[r2SCAN meta-GGA] Y₄Hf₃Si₃O₁₈ in Cm, no. 8: calculated density = 6.227 g/cc, average nearest-neighbor distance = 1.873 Å, unit-cell edge length a = 16.15 Å, unit-cell parameter b = 5.329 Å, lattice parameter c = 9.255 Å, angle β between the conventional lattice vectors a and c = 122.3 degrees
[HSE06+BSE] ordered Ba₀.₅Sr₀.₅GaF₅ in C2, no. 5: ground-state direct-exciton binding energy = 2.180 eV, E_opt (first bright exciton) = 6.388 eV, refractive index at λ = 589 nm from the Bethe–Salpeter equation = 1.503